Computed values

With DFT (PBEsol), we obtain for indium vanadate [I4_1/a] a shear modulus of 38 GPa and an elastic modulus of 105 GPa.
Calculations on GaFeMnHoC [C2/m] with r2SCAN meta-GGA yield a density of 8.10 g cm⁻³, a formation energy ΔEcp relative to the most competing phases of 47 meV/atom and a N(EF) of 0.41 per eV per atom.
Calculations on Co3Pt [Pmmn] with r2SCAN+DMFT at 600 K with a fixed double counting, paramagnetic yield a paramagnetic DMFT band gap of 0.0 eV, a max. local √⟨m_z²⟩ (DMFT) of 1.62 μ_B and a max. long-lived local moment mz (DMFT, PM phase) of 0.82 μ_B.
Calculations on Fe2Zn3SiS8 [P2_1] with r2SCAN meta-GGA yield a density of 3.43 g cm⁻³, a formation energy ΔEcp relative to the most competing phases of 41 meV/atom and a cohesive energy (E_coh) of 3.74 eV atom⁻¹.
With r2SCAN meta-GGA, we obtain for Li2NiMn2AlO8 [C2/m] a formation enthalpy of -2.21 eV atom⁻¹.
Calculations on MnMoC [P4/mmm] with r2SCAN meta-GGA yield a V/N of 12.1 Å^3/atom.
With r2SCAN meta-GGA, we obtain for Rh7MnSc8 [Pm-3m] a magnetic moment of 0.24 μB per atom.
With r2SCAN meta-GGA, we obtain for calcium metaborate [P6_3] a formation enthalpy of -2.90 eV atom⁻¹. When CaB2O4 (Pbcn) is measured, the formation enthalpy is -2030.9 kJ/mol (single crystal, 298 K).
Calculations on Pd2CaSeO6 [P2_1/c] with r2SCAN meta-GGA yield a formation enthalpy of -1.26 eV atom⁻¹.
With r2SCAN+rVV10, we obtain for HfMoO5 [P41212] a calculated VBM–CBM gap of 3.46 eV.
With PET-OMat, harmonic, on a structure that the potential relaxed and DFT didn't, we obtain for FeGa2Sn [P-4] a wavenumber of the lowest-lying q = 0 optical phonon computed with an ML potential (negative for an unstable mode) of -28 cm⁻¹, a MLIP highest zone-center phonon frequency without the non-analytical correction of 271 cm⁻¹, a minimum phonon frequency over cell-doubling q-points with a machine-learned interatomic potential (negative values denote imaginary frequencies) of -58 cm⁻¹, a largest imaginary phonon frequency from a machine-learning potential (given as negative, 0 if none) of -58 cm⁻¹ and a phonon ω_max (MLIP) of 271 cm⁻¹.
Calculations on Hf3Eu3Sb4 [C2/m] with r2SCAN meta-GGA (remark: the magnetic order is undecided) yield a magnetic moment of 2.18 μB per atom.
With HSE06 hybrid DFT, we obtain for Al2ZrO5 [Cmcm] a calculated smallest direct gap of 3.75 eV and a calculated band gap in the presence of spin-orbit coupling of 3.45 eV.
With a learned potential, on a structure that the potential relaxed and DFT didn't, we obtain for SnKS [P-3m1] a volume of the MLFF-optimized structure without DFT optimization of 34.30 Å^3/atom, a MLIP formation energy (MLIP-relaxed structure, no DFT relaxation) of -0.779 eV atom⁻¹ and a ΔE_MLIP vs. competing phases (MLIP-relaxed, not DFT-relaxed) of 159 meV/atom.
With r2SCAN meta-GGA, we obtain for HgIn2GeAs4 [I-42m] a magnetic moment of 0.00 μB per atom.
With r2SCAN meta-GGA, we obtain for ScLa2N3 [P6_3/mmc] a calculated smallest direct gap of 0.76 eV.